Computed values

formula & symmetry & theory & result \\
\hline
WMoRhPt & Pmmm & PBEsol+DMFT & largest lasting moment of a d shell in the paramagnet 0.167 μB; largest instantaneous moment of a d shell 1.755 μB; mass enhancement of the quasiparticles 1.099 \\
monoclinic Ba$_{4}$Cu$_{2}$AsP & P2/m, #10 & DFT-r2SCAN & mean distance from the Cu site to its 6 nearest neighbours 3.482 Å \\
cubic chromium germanide (CrGe$_{4}$) & Im$\bar{3}$m, #229 & DFT-r2SCAN & calculated band gap 0.0 eV \\
trigonal radium strontium selenide (RaSr$_{2}$Se$_{3}$) & P$\bar{3}$m1, #164 & PET-MAD-S 1.6 (machine-learned potential) & volume 34 Å³ per atom \\